Computed values

[r2SCAN meta-GGA] Ti6ON in P-31c, (10-10) surface: E_vac − EF = 3.2 eV
[r2SCAN meta-GGA] (011) orthorhombic Mg2Zn surface in Ibam, orthorhombic: E_vac − EF = 3.8 eV
[r2SCAN meta-GGA] (11-20) rhombohedral Cu6Ge surface in R-3m, rhombohedral: E_vac − EF = 4.9 eV
[r2SCAN meta-GGA] AcCu2Si2 in I4/mmm, (112) surface: E_vac − EF = 3.7 eV
[DFT-LDA] Hf2Cd2N in P-3m1, (01-14) surface: E_vac − EF = 4.2 eV
[r2SCAN meta-GGA] (131) orthorhombic WCoB3 surface in Cmcm, orthorhombic, no spin: E_vac − EF = 5.0 eV
[r2SCAN meta-GGA] (116) tetragonal Mg5RhPd5Pb surface in I-4m2, tetragonal: E_vac − EF = 4.2 eV
[r²SCAN+rVV10] (110) cubic Ba2Ga6Sn9Sb2 surface in F-43m, cubic: E_vac − EF = 4.0 eV
[r2SCAN meta-GGA] Pr3Sm2Ge3 in P4/m, (211) surface: E_vac − EF = 2.8 eV
[r²SCAN+rVV10] (111) tetragonal Pt2ZnAl surface in P4/mmm, tetragonal: E_vac − EF = 5.0 eV
[r2SCAN meta-GGA] (210) cubic TiNiZn2 surface in F-43m, cubic, no spin: E_vac − EF = 4.3 eV
[vdW-DF-cx] (01-13) trigonal SiTe2 surface in P-3m1, trigonal: E_vac − EF = 4.8 eV
[r2SCAN meta-GGA] (11-24) hexagonal GdBeGe surface in P6_3/mmc, hexagonal: E_vac − EF = 3.7 eV
[r²SCAN+rVV10] (010) monoclinic NiSi3 surface in P2_1/m, monoclinic, no spin: E_vac − EF = 4.7 eV
[r2SCAN meta-GGA] (10-10) hexagonal Tc3Ni surface in P6_3/mmc, hexagonal, no spin: E_vac − EF = 4.8 eV
[r2SCAN meta-GGA] (10-11) hexagonal Hf5Sn4 surface in P6_3/mcm, hexagonal: E_vac − EF = 4.0 eV
[r2SCAN meta-GGA] (10-11) rhombohedral Nb2O3 surface in R-3c, rhombohedral: E_vac − EF = 3.3 eV
[r2SCAN meta-GGA] (10-1) monoclinic Zr2MoC3 surface in C2/m, monoclinic: E_vac − EF = 3.4 eV
[r2SCAN meta-GGA] (150) orthorhombic Pr2NiSn6 surface in Cmmm, orthorhombic, no spin: E_vac − EF = 3.7 eV
[r2SCAN meta-GGA] (031) orthorhombic ZrWMn surface in Imma, orthorhombic: E_vac − EF = 3.9 eV
[r2SCAN meta-GGA] (0001) trigonal V4Au2C3 surface in P-3m1, trigonal: E_vac − EF = 4.6 eV
[r2SCAN meta-GGA] (311) C54 TiGe2 surface: E_vac − EF = 4.3 eV
[r2SCAN meta-GGA] (310) tetragonal Hf4TiN5 surface in I4/m, tetragonal: E_vac − EF = 2.2 eV
[r2SCAN meta-GGA] LaNiSi in P213, (110) surface, no spin: E_vac − EF = 2.6 eV